Computed values

Formula	Symmetry	System	Method	Remark	Result
La2FeAlO6	C2/m	Cd substituting for Fe, 1 in 4	DFT-PBEsol	not the ground state; doubtful: two programs disagree under PBEsol	total magnetization of the cell 13.9 μB
Hg3MgO2S2	No. 5	-	DFT-r2SCAN	-	volume per atom 20.1 Å^3/atom
La5Ru2	No. 2	point defect Ir_Ru, sublattice concentration 1/8	DFT-PBEsol	-	energy of substitution -0.98 eV
P2YZr	No. 166	neutral point defect Zr_i, relative to the pure elements, supercell of 28 atoms	DFT (LDA)	doubtful: it includes the strain energy of another functional's geometry	E_f 3.86 eV
GeO	-	point defect Al_Ge in a sheet, 12.5% Al doping	DFT-PBEsol	doubtful	E_vac − E_CBM 3.43 eV
CaPbTe2	No. 123	-	DFT-HSE06	-	calculated band gap E_g 1.40 eV
Ag14AuZn	No. 38	-	vdW-DF2	-	density of states N(E) averaged over approximately E_F ± 0.4 eV 0.251 states/eV per atom
BaTi2AlO6	Cm	neutral H interstitial, 30-atom cell, from the pure elements	DFT-r2SCAN	-	E_f 1.11 eV